- amorphous GaZnO_x (Ga/Zn = 2/1), Ga atom (bonded to 4 O; 3.60 Å from the defect) at an O vacancy holding one H (charge -1; as H on metal; the missing O was bonded to 3 Ga; nearest metals Ga at 1.5 Å, Ga at 1.7 Å, Ga at 2.1 Å, Zn at 3.6 Å and Ga at 3.6 Å): LAK on r²SCAN geometries (remark: such values missed their lab check; a learned potential made the glass; metals trap two of the electrons) quadrupole coupling C_Q of ⁷¹Ga -11.7 MHz
- (2×2)-O_fcc/Ir(111) at θ_O = 0.25, Br atom (in Br3Ti; bonded to Ti, and to Ir of the surface; one of 2 alike) of reacted TiBr4 (split into Br3Ti (on Ir and O) and Br (on Ir)), coverage 0.98 × 10¹⁴ cm⁻²: r²SCAN+rVV10 (remark: other products may be lower) bond length Br-Ti 2.77 Å, bond length Br-Ir (to the surface) 2.51 Å, height above the adsorbate-free surface's top heavy atom 1.3 Å
- amorphous InGaO_x (In/Ga = 1/2), O atom (bonded to 2 In and 1 Ga at 1.84 to 2.30 Å), defect-free quenched configuration #4: HSE06 on r²SCAN geometries (remark: such values missed their lab check; a learned potential made the glass) quadrupole coupling C_Q of ¹⁷O -4.17 MHz
- amorphous tin zinc oxide (Sn:Zn = 1:1 in atomic ratio) with interstitial hydrogen, sample-averaged: HSE06 (relaxed in HSE06) + transition-state theory with r²SCAN prefactors (remark: a learned potential made the glass; the activation energy is too high, to judge by measurements on In-Ga-Zn oxides) log10 of the defect's diffusivity in cm²/s (at 100 °C, Fermi level at the conduction band minimum, with trapping at charge -1) -17.5, log10 of the defect's diffusivity in cm²/s (at 200 °C, Fermi level at the conduction band minimum, with trapping at charge -1) -14.1, log10 of the defect's diffusivity in cm²/s (at 300 °C, Fermi level at the conduction band minimum, with trapping at charge -1) -11.9, log10 of the defect's diffusivity in cm²/s (at 400 °C, Fermi level at the conduction band minimum, with trapping at charge -1) -10.4
- reaction Al(C2H5)(Cp)* → Al(Cp)* + C2H5* on Al/Ir-terminated IrAl(110): harmonic transition-state theory on RPBE//rev-vdW-DF2 (remark: the barrier may be far too high, as the top wasn't joined to the reactant; no saddle, as the path falls straight to the products) log10 of the backward rate constant in s⁻¹ (300 °C, per site at unit coverages) 2.8
- a-HfO₂ with Pt(111) top and bottom electrodes, Hf atom (bonded to 5 O at 2.03 to 2.12 Å and 2 Pt at 2.95 to 3.15 Å; 4.2 Å from the defect's centre; 2.7 Å into the amorphous HfO2 from the electrode's outer plane) at H on O's site (1.9 Å into the amorphous HfO2 from the electrode's outer plane) in a stack: r2SCAN (remark: one small model of the interface; the stack has a lower, rebuilt form; includes a wider rearrangement of the stack; atoms move off their sites) Bader charge of Hf (ground state) 2.55 e, gain of electrons on the atom with a core hole (in the bands within about 1 eV of the Fermi level) 0.12
- BeO (beryllium oxide) [P6₃mc, #186], cleavage along the (0001) plane, wurtzite, stepped cleavage plane, surface supercell 5.39 × 5.39 Å, angle 60°: r2SCAN (remark: not checked against measurements; may depend on the slab's thickness) relaxed work of separation (both faces together, for the lowest structure found in r2SCAN) 4.38 J/m²
- amorphous SiO2 with 4.1 OH per nm², O atom (in ClOP; bonded to P; accepting 2 H bonds from O) of the adsorbed product of the step O-H* + O-POCl2* → (O)2POCl* + HCl (earlier: POCl3 binds at O-H and loses Cl as HCl), coverage 0.69 per nm²: PBEsol ΔSCF on r²SCAN+rVV10 geometries (remark: not checked against measurements; one small patch, and a learned potential made the glass; the surface is metastable, as it has a lower form; the product may have lower forms) core-level O 1s binding-energy shift (relative to O bonded to P in gaseous POCl3) -0.24 eV
- gas-phase ligand exchange Ir(Me-amd)(CO)2 + Si2H6 → IrH(CO)2 + CH3NC(CH3)N(CH3)SiH2SiH3, Me-amd: N,N'-dimethylacetamidinate: ωB97X-D3(BJ) transition-state entropy at 298 K and 1 bar (relative to the separated reactants, singlet path, step 1 of 2) -178.2 J/(mol K), zero-point contribution to the transition-state enthalpy (relative to the separated reactants, singlet path, step 1 of 2) 4.0 kJ/mol
- clean Si(001)-(2×1) surface with rebonded SB step edges, reaction NH3(g) → NH2* + H* (dissociative adsorption) at the two atoms of the upper terrace's last dimer (bare Si and bare Si), in-plane supercell area 4.73 nm²: HSE06-D3(BJ)//r²SCAN+rVV10 (remark: not checked against measurements; the steps were kept buckled, though a level form with spins is lower in some methods) adsorption energy before reaction (negative if bound) -1.63 eV, reaction energy (from the separated reactants to the product) -2.16 eV
- reaction Cu(P(CH3)3)(Cp)* → Cu(Cp)* + P(CH3)3* on Al-terminated θ-CuAl2(001) precovered with 6.0 C2H5 per nm², slab cell with a surface area of 1.83 nm²: harmonic transition-state theory on rev-vdW-DF2 (remark: this method missed its lab check on clean surfaces' barriers; the surface itself rearranges; the layer rearranges into a higher form than its reference, and a lower one may exist; the search may have missed a lower arrangement of the layer; getting through the layer probably has a higher barrier; may be too fast, as any rise to the separated fragments isn't counted) log10 of the reaction probability per collision from the gas (300 °C, if the layer doesn't block it) -17.5
- InGaZnO₄ in the amorphous phase, O atom (bonded to 2 In and 1 Ga; 3.94 Å from the defect) at an O vacancy holding one H (charge -1; as H on metal; the missing O was bonded to 3 In and 1 Zn; nearest metals In at 1.7 Å, Zn at 1.7 Å, In at 2.1 Å, In at 2.5 Å and Ga at 3.6 Å): r2SCAN (remark: not checked against measurements; a learned potential made the glass; it may ionize in a larger cell; metals trap two of the electrons, and in HSE06 such forms are almost never as stable as charge +1; without the cell's charged background, about 0.2 eV higher per unit of positive charge; with the core hole its sign may differ) initial-state O 1s binding-energy shift (relative to its element's mean in the defect-free film) 0.00 eV, initial-state O 1s binding-energy shift (relative to the same atom without the defect) 0.16 eV
- HfO₂ (hafnium oxide) [Pca2₁, #29], defect pair of substitutional Ta on the Hf site and substitutional Sr on the Hf site, charge 0, spin 1/2, about C1 symmetry, nucleus: O with 1 O at 2.08 Å and 4 Hf at 2.19 to 2.31 Å, 2.08 Å from the atom with the most spin: PBEsol on HSE06 geometries (remark: this charge is never the stable one; the electron may be partly the host's own) isotropic ¹⁷O hyperfine coupling a -51.6 MHz, axial ¹⁷O hyperfine coupling b (A∥ = a + 2b) -54.1 MHz, quadrupole coupling eQVzz/h of ¹⁷O -4.91 MHz, net spin on the atom (in its Voronoi cell) 0.339 electrons
- atomic Zn adsorbed on Mo(110) precovered with 14.3 Zn per nm², 1.75 nm² cell: rev-vdW-DF2 (remark: this method missed its lab check on clean surfaces) adsorption energy (negative if bound) -0.68 eV
- sapphire (Al₂O₃), defect pair of a vacant O site and substitutional C on the O site, overall spin moment 0 μB when the defect charge is 0, 1 μB when it is -1: HISS (remark: a lower electronic state was found; such barriers missed their lab check, and real ones can be far lower) classical capture barrier from the configuration-coordinate curves (electron capture at charge 0) 0.85 eV, Marcus capture barrier (electron capture at charge 0) 0.84 eV
- cubic GaP, substitutional Pt on the Ga site, charge -3, atom: Ga with 4 P at 2.30 to 2.39 Å, 3.8 Å from the defect: r2SCAN Bader charge of Ga (ground state) 0.77 e, change in the Bader charge of Ga (from the perfect crystal) -0.03 e
- wz-Zn₀.₆₇Mg₀.₃₃O with Sc and compensating vacancies on 12.5% and 6.25% of the cation lattice sites, respectively, σ = 0, monodomain, single SQS configuration, Zn₂₃Mg₁₆Sc₆O₄₈: r2SCAN (remark: the same calculation in r2SCAN+rVV10 missed its lab check; functionals disagree widely) piezoelectric constant d33,f of a clamped film (along c) 22.00 pm/V
- amorphous phase of In-Ga-Zn-O with 1:4:1 cation stoichiometry, Ga atom (with a share of the trapped electrons; neighbours O at 1.97, 2.01 and 2.04 Å; nearest metal Zn at 2.90 Å; 1.65 Å from the defect) at an O vacancy with one H 3.1 Å away (charge -1; as H on metal; the missing O was bonded to 3 Ga; the metals nearest to the vacant site are Ga at 1.6 Å, Ga at 2.3 Å, Ga at 2.6 Å, Ga at 3.0 Å and Zn at 3.2 Å): r2SCAN (remark: not checked against measurements; a learned potential made the glass; it may ionize in a larger cell; metals trap two of the electrons, and in HSE06 such forms are almost never as stable as charge +1; includes a lasting rearrangement of the glass; without the cell's charged background, about 0.2 eV higher per unit of positive charge; with the core hole its sign may differ) initial-state Ga 1s binding-energy shift (relative to its element's mean in the defect-free film) -0.57 eV, initial-state Ga 1s binding-energy shift (relative to the same atom without the defect) -0.89 eV
- Si(110)/SiO₂/HfO₂ stack, O atom (bonded to 3 Hf at 2.01 to 2.07 Å; 2.4 Å from the defect's centre; 1.2 Å into the amorphous HfO2 from the SiO2/HfO2 interface nearest the channel's lower face) at interstitial H (charge -1; 0.3 Å into the amorphous HfO2 from the SiO2/HfO2 interface nearest the channel's lower face) in a stack: HSE06 ΔSCF (remark: atoms' shifts narrowly missed their lab check; one small model of the interface) core-level O 1s binding-energy shift (relative to the same atom without the defect) -0.41 eV
- amorphous In-Ga-Zn oxide (In:Ga:Zn = 3:1:1), In atom (bonded to 5 O and 1 H; to 6 O without the defect; 2.01 Å from the defect) at an O vacancy holding one H (charge +1; as H on metal; the missing O was bonded to 3 In and 1 Zn; nearest metals In at 2.1 Å, In at 2.2 Å, Zn at 2.6 Å, In at 2.7 Å and Zn at 2.9 Å): r2SCAN (remark: not checked against measurements; a learned potential made the glass; without the cell's charged background, about 0.2 eV higher per unit of positive charge; with the core hole its sign may differ) initial-state In 1s binding-energy shift (relative to its element's mean in the defect-free film) 0.29 eV, initial-state In 1s binding-energy shift (relative to the same atom without the defect) 0.25 eV
- oxygen vacancy with added NH near the interface of amorphous Al₂O₃ on monolayer MoS₂, d_int = 1.5 Å (in a-Al₂O₃, from interface #1): r²SCAN+rVV10 (remark: one site in one model; one charge is only metastable; the glass itself may hold the carrier; the same calculation in HSE06 missed its lab check) transition level above valence band of monolayer MoS2 (+1/0) -0.12 eV
- (001) silicon with a Si₂N₂O overlayer, Si dangling bond (backed by three Si, a centre of the Pb family) with N in place of the Si near the interface, 0.9 Å from interface 1 on the Si side: HSE06 (remark: one site in one model; the defect moves or rebonds away from this site) net spin moment (charge state +2) 0.00 μB, length of the N atom's shortest bond, to Si (charge state +2) 1.604 Å, intrinsic atomic orbital (IAO) charge of the N atom (charge state +2) -1.05 e
- gas-phase reaction SiHClI₂ + HI → SiHI₃ + HCl: PW6B95-D3(BJ)//ωB97X-D3(BJ) reaction enthalpy at 298 K 11.3 kJ/mol
- H₂O₂/HCl(aq) oxidation of the Si-H bond of Si(OH)-H at the edge of an H-passivated 10-Si-atom cage cut from bulk silicon, mimicking (100) silicon, multi-step oxidation pathway, 3 extra explicit waters, 1 mol L⁻¹ pre-associated etchant: PBE0-D3(BJ)/SMD//B3LYP-D4 (remark: this method missed its lab check; in ωB97M-V/SMD it lies below a neighboring minimum, so is no barrier from that side) Gibbs energy of the second transition state relative to the separated reactants (H transfer, 25 °C) 47.4 kJ/mol
- β-Si₃N₄(0001) with 6.0 Si-H and 6.0 NH per nm² and adsorbed BCl₃, non-dissociative adsorption, θ = 0.67 nm⁻²: ωB97M-V//r²SCAN+rVV10 (remark: not checked against measurements) adsorption energy (negative if bound) -0.64 eV
- adsorbate-free TiN(100), one impact of a neutral 25 eV Xe atom, perpendicular impact aimed 1.08 Å off the topmost N and 1.12 Å off Ti 0.2 Å under the top, slab held at 0 K, depths counted downward from the highest host atom, negative above it: r²SCAN molecular dynamics (remark: one trajectory, not a mean) distance from the projectile to its nearest atom (at 1.3 fs) 4.45 Å, distance from the projectile to its nearest atom (at 11.6 fs) 3.85 Å, distance from the projectile to its nearest atom (at 22.3 fs) 3.24 Å, distance from the projectile to its nearest atom (at 33.1 fs) 2.68 Å, distance from the projectile to its nearest atom (at 44.4 fs) 2.25 Å, distance from the projectile to its nearest atom (at 55 fs) 2.04 Å
- Ga₂O₃ in the amorphous phase, O atom (bonded to 3 Ga; 3.08 Å from the defect) at interstitial H (charge -1; as a hydroxyl; nearest metals Ga at 2.3 Å, Ga at 2.3 Å, Ga at 2.4 Å, Ga at 2.5 Å and Ga at 2.9 Å): r2SCAN (remark: such values missed their lab check; a learned potential made the glass; metals trap two of the electrons; includes a lasting rearrangement of the glass) quadrupole coupling C_Q of ¹⁷O 5.68 MHz, field-gradient asymmetry η 0.53
- 4H-SiC [P63mc], interstitial Ir, 4H polytype, charge +1: r2SCAN (remark: such values missed their lab check) initial-state C 1s binding-energy shift from the perfect crystal (one atom 1.8 Å from the defect's centre) 1.32 eV, initial-state C 1s binding-energy shift from the perfect crystal (mean over 2 atoms 2.2 Å from the defect's centre) 1.30 eV, initial-state C 1s binding-energy shift from the perfect crystal (mean over 2 atoms 3.0 Å from the defect's centre) 0.36 eV, initial-state C 1s binding-energy shift from the perfect crystal (mean over 2 atoms 3.2 Å from the defect's centre) 0.55 eV, initial-state C 1s binding-energy shift from the perfect crystal (one atom 3.3 Å from the defect's centre) 0.32 eV
- YAl₃N₄ (yttrium aluminum nitride) [Cm, #8], substitutional Ce on the Al site, ordered alloy, Wyckoff position 2a, coordinated by 4 N at an average distance of 1.96 Å: r²SCAN with HSE06 band edges (remark: less sure for a partly filled d or f shell; a charge may not be stable; the host's gap may be too narrow; not checked against measurements) transition level above valence band (0/-1) 3.66 eV, transition level below conduction band (0/-1) 0.05 eV
- gaseous TaCl3(OiPr), name: trichloro(isopropoxo)tantalum: G0W0@ωB97X-D3(BJ)//ωB97X-D3(BJ) (remark: not checked against measurements) binding energy of occupied level 19 (counted from the highest, with levels of like energy grouped) 23.2 eV, binding energy of occupied level 20 (counted from the highest, with levels of like energy grouped) 24.5 eV, binding energy of occupied level 21 (counted from the highest, with levels of like energy grouped) 25.1 eV, binding energy of occupied level 22 (counted from the highest, with levels of like energy grouped) 31.2 eV
- gallium on the silicon site near the interface of SiO₂ on polar-face Al₀.₂₅Ga₀.₇₅N, 2.0 Å into amorphous SiO₂ from interface 2 (N face, (0001̄), of Al₀.₂₅Ga₀.₇₅N), site bonded to 1 N + 3 O: HISS (remark: one site in one model; shallow levels aren't counted; a broken-symmetry spin state) stable charge with the Fermi level at the VBM of Al0.25Ga0.75N 1 e, stable charge with the Fermi level at the CBM of Al0.25Ga0.75N -1 e
- Si₂CN₄ [Aea2, #41], substitutional Mn on the Si site: DD-RSH-CAM distance from the Mn atom to its nearest neighbour, N (charge +3) 1.98 Å, displacement of the Mn atom from the lattice site (charge +3) 0.35 Å, distance from the Mn atom to its nearest neighbour, N (charge +2) 1.92 Å, displacement of the Mn atom from the lattice site (charge +2) 0.20 Å, distance from the Mn atom to its nearest neighbour, N (charge +1) 1.85 Å, displacement of the Mn atom from the lattice site (charge +1) 0.37 Å